We ran vdW-DF2 on Zr$_{5}$CrN$_{6}$ in C2/m, monoclinic (remark: not the ground state) and found that its density of states N(E) averaged over approximately E$_{F}$ ± 0.4 eV is 0.367 states/eV per atom, its spin polarization P close to the Fermi level is -4.01 % and its largest atomic spin magnetic moment is 2.192 μB.

We ran GGA-PBEsol on ZrTaCoNi$_{3}$ in Cm, monoclinic (Cm order with 33% unlike pairs) and found that its density of states N(E) averaged over approximately E$_{F}$ ± 0.4 eV is 1.115 states/eV per atom and its energy relative to the R3m ordering is -3.819 meV atom⁻¹.